DFT results

Bi2S6O21 in P-1, Pb on the Bi site, 2i, frac. coords. 0.09 0.09 0.27, growth conditions minimizing the defect's E_form
functional: r²SCAN+rVV10 with HSE06 band edges
remark: further charges may be stable
formation energy (E_F = E_g/2): -0.29 eV